When MoCp(CO) adsorbed on Mo(111) is calculated with r²SCAN+rVV10//rev-vdW-DF2 (remark: the same calculation in rev-vdW-DF2 missed its lab check), the ΔE_form (ref. Mo(s), CH₄(g), H₂O(g), H₂(g)) is 5.22 eV. When a vacancy of N next to interstitial H in β-Si3N4 (space group P63/m) (charge -1, spin 1/2, on the N site with 3 Si at a mean 1.74 Å, about C1 symmetry, nucleus: N with 3 Si at 1.73 to 1.77 Å, 1.77 Å from the atom with the most spin) is calculated with HSE06 (remark: this charge is never the stable one), the a_iso(¹⁴N) is 36.2 MHz, the ¹⁴N anisotropic hyperfine constant b (A∥ = a + 2b) is 2.54 MHz, the ¹⁴N quadrupole coupling constant e²qQ/h is -2.22 MHz, the η is 0.11, the N↑ − N↓ in the atom's Voronoi cell is 0.065 electrons and the integrated s spin density inside the atomic PAW sphere is 0.012 electrons. We ran LAK on an O vacancy in a stack of monoclinic HfO2(010) between Mo(110) electrodes with 5.6 more O per nm² (9.4 Å from the electrode's outer plane at interface 1, in the monoclinic HfO2, at a site bonded to 4 Hf, 9.4×10¹³ per cm²) (remark: one site in one model) and found that its equilibrium defect charge state at the electrode's Fermi level is 0.00 e and its number of electrons the electrode gains from the defect, from Bader analysis is 0.00. We ran LAK on r²SCAN geometries on an O atom (bonded to 2 In and 1 Ga; 2.83 Å from the defect) at an O vacancy (charge +2; the missing O was bonded to 3 In and 1 Ga; nearest metals Ga at 2.1 Å, In at 2.4 Å, In at 2.6 Å, Ga at 3.2 Å and In at 3.3 Å) in amorphous indium-gallium oxide (2:1 In:Ga) (remark: such values missed their lab check; a learned potential made the glass) and found that its electric quadrupole coupling constant C_Q of the O-17 nucleus is 4.01 MHz. We ran LAK + Landauer transport on the Σ29 (730)[001] symmetric tilt grain boundary in fcc Al (remark: the same calculation in r2SCAN missed its lab check) and found that its RA product is 0.411 fΩ m², its R̄ is 36.5 % and its specific Landauer conductance (per unit area) is 0.8869 ×10¹⁵ S/m². When one Zr atom on free-standing single-layer h-BN with a one-ring hole of six atoms, mono-H-terminated at its 6 rim atoms is calculated with HSE06+rVV10 on r²SCAN+rVV10 geometries (remark: the same calculation in r2SCAN+rVV10 missed its lab check), the E_ads at the most favorable site, referenced to the isolated atom, positive for binding is 1.29 eV, the energy at the penetration transition state, referenced to the free atom is -0.99 eV, the energy of the lowest-energy site referenced to the adatom on the pristine sheet is -0.18 eV and the saddle-point energy for permeation through the sheet, relative to an adatom on the pristine sheet is 0.12 eV. We ran rev-vdW-DF2 on the reaction SiBr3I* → SiBr3* + I* on Si-terminated Mo3Si(110) (remark: not checked against measurements) and found that its surface reaction energy ΔE, each adsorbate in its own cell is -1.64 eV. We ran ωB97M-V//ωB97X-D3(BJ) on WFCl₄⁺ → WCl₄⁺ + F (gas phase) (remark: not checked against measurements) and found that its E_diss at 0 K is 3.65 eV. When MoCl₄ + N₂H₄ → Mo(NH₂)₂Cl₄ (gas phase, oxidative addition) is calculated with ωB97M-V on a saddle from the learned potential OrbMol-v2 (remark: not checked against measurements; DFT didn't confirm this saddle), the electronic energy of the transition structure in step 2 of the 2-step singlet mechanism referenced to the isolated reactants is 86.0 kJ mol⁻¹. We ran G0W0@r²SCAN + r²SCAN relaxation energies on Nb on Si's site in 4H-SiC (space group P63mc) (on the 2a site with 4 C neighbours at a mean 1.88 Å) (remark: less sure for a partly filled d or f shell; the host's gap may be too narrow; not converged with the cell's size; not checked against measurements) and found that its (0/+1) defect level above the top of the valence band is 2.29 eV. We ran ωB97M-V/C-PCM//B3LYP-D4 on the aqueous cleavage of the Si-O bond of Si(OH)3-OH by HO2⁻ (keeping its O-O bond) (3 additional explicit H₂O, etchant at 1 mol L⁻¹, associative reaction path) (remark: this method missed its lab check) and found that its ΔG‡ at 25 °C (maximum rise in G from the reactants or any prior minimum) is 61.1 kJ mol⁻¹ and its log10(k_Eyring/s⁻¹) per bond at 25 °C with 1 mol/L etchant is 2.1. When the gas-phase reaction SnMe(NH2)3 → SnMe(NH2)2 + NH2 is calculated with PBE0-D3(BJ), the Sn-L bond length in the reactant (L = leaving ligand, bound through N) is 2.032 Å, the Σ(Wiberg-Mayer bond orders) to the leaving ligand is 0.81, the relaxed bond stiffness (inverse compliance) of the bond being cleaved is 256 N/m, the Σq_Bader over the atoms of the leaving ligand, reactant state is -0.56 e and the electronic dissociation energy with fragments kept at their geometries in the reactant is 327 kJ mol⁻¹.